First-principles data

According to r²SCAN+rVV10, the O4 Sn1 Zr1(111̄) surface in P2/c, monoclinic has a γ_surf of 1.5 J m-2.